{"compound": "cubic TiNbFe4", "space_group": "F-43m", "method": "r²SCAN", "unscreened plasma energy of free electrons [eV]": 3.52, "lowest plasmon [eV]": 9.68, "plasmonic quality −ε1/ε2 at 633 nm": 0.05, "sunlight absorbed by an opaque piece [%]": 40, "daylight through a 10 nm film [%]": 16, "mean interband ε2 from 800 to 2500 nm": 40}
{"compound": "orthorhombic Sc2Cu3", "space_group": "Fdd2", "method": "r²SCAN", "field gradient Vzz (Sc) [×10²¹ V/m²]": 0.95, "field gradient's asymmetry (Sc)": 0.74, "quadrupole coupling size (Sc) [MHz]": 5.06, "highest NQR line (Sc) [MHz]": 1.02}
{"compound": "triclinic C10H9Mo2N3O8", "space_group": "P-1", "method": "r²SCAN+rVV10", "electron density of states mass [m_e]": 6.7, "effective density of conduction states at 300 K [per cm³]": 4.3e+20, "distance to the next conduction band [eV]": 0.04, "hole mass [m_e]": 10, "hole density of states mass [m_e]": 8.4, "effective density of valence states at 300 K [per cm³]": 6.1e+20}
{"compound": "cubic ZnRh2Te4", "space_group": "Fd-3m", "method": "r²SCAN+rVV10", "shear modulus [GPa]": 33.9, "Young's modulus [GPa]": 89.0, "Poisson ratio": 0.31, "density [g/cm³]": 7.46, "hydrostatic bulk modulus [GPa]": 79.2, "universal anisotropy index": 0.10}
{"compound": "CsVS2", "space_group": "C2/c", "method": "HSE06", "calculated least direct gap [eV]": 1.78, "calculated band gap with spin-orbit coupling [eV]": 1.59}
{"compound": "triclinic HfSe4Br2Cl4", "space_group": "P-1", "method": "r²SCAN+rVV10", "electron mass (at 4° from the normal to the ac plane) [m_e]": 4.1, "electron mass (at 7° from c) [m_e]": 6.5, "electron mass (at 12° from a) [m_e]": 11}
{"compound": "HgIn2SnI4", "space_group": "C2/m", "method": "r²SCAN+rVV10", "band centre from the valence band top (filled shells, Sn 5s) [eV]": -5.88, "electrons per atom (filled shells, Sn 5p)": 1.7, "electrons per atom (filled shells, I 5p)": 5.2, "band centre from the valence band top (filled shells, I 5p) [eV]": -2.58}
{"compound": "triclinic C6H8B2O4", "space_group": "P-1", "method": "r²SCAN+rVV10 shifted to the HSE06 gap", "onset of direct absorption at 1 per μm [eV]": 4.19, "calculated onset above band gap [eV]": 0.19, "onset of direct absorption at 10 per μm [eV]": 4.39, "direct absorption at 589 nm [per μm]": 0.00, "efficiency of an ideal solar cell 0.5 μm thick by direct absorption [%]": 0.0}